Simulation summary

ωB97X-D3(BJ) gives the product complex of the gas-phase silylation Co(Me-amd)2 + SiH4 → Co(Me-amd)(SiH3) + HMe-amd (quartet; HMe-amd: N,N'-dimethylacetamidine, Me-amd: N,N'-dimethylacetamidinate) a length of the Co–N bond that is cleaved in the reaction of 2.06 Å, a Mayer bond order of the Co–N bond broken in the reaction of 0.49, a length of the H–Si bond that is cleaved in the reaction of 2.52 Å, a Mayer bond order of the H–Si bond broken in the reaction of 0.10, a Co–Si separation for the bond created by the reaction of 2.43 Å and a Mayer bond order for the cobalt–silicon bond established in the course of the reaction of 0.85.